First-principles data

trigonal CsNO2 (P3_121, no. 152) by DFT (LDA) → formation energy per atom -1.24 eV per atom; vs measured: CsNO2 (Pm-3m): formation enthalpy = -85 kcal/mol (298 K)
tetragonal Mg2CaP2 (I4/mmm, no. 139) by MACE-MPA-0 (machine-learned potential) → formation energy per atom -0.74 eV per atom
cubic NCl (Fm-3m, no. 225) by r2SCAN+rVV10 → formation energy per atom 2.40 eV per atom
tetragonal IrNb2Ge2 (P4/mbm, no. 127) by MACE-MPA-0 (machine-learned potential) → formation energy per atom -0.33 eV per atom